- H-terminated Si(111) (one H per surface Si atom), band of the Si-H stretch of SiH bonded to three Si (the lower in wavenumber of 2 such; one mode per cell) at the reacting site after the step Si-H* + SiMe3(NMe2) → Si-SiMe3* + HNMe2, cell area 1.2 nm²: GGA-PBEsol (remark: not checked against measurements; the product may have lower forms) IR intensity per cell from the dynamic dipole normal to the surface 10 km/mol
- amorphous SiO2 surface carrying 4.1 × 10¹⁴ OH/cm², band of the antisymmetric C-H stretch of CH2 bonded to C and Si (mixed with the antisymmetric C-H stretch of CH2 bonded to two C; one mode per cell) at the reacting site after the step O-H* + Si(nPr)(OMe)3 → O-Si(nPr)(OMe)2* + MeOH, cell area 1.5 nm²: GGA-PBEsol (remark: not checked against measurements; one small patch, and a learned potential made the glass; the product may have lower forms) IR intensity per cell from the dynamic dipole normal to the surface 0.5 km/mol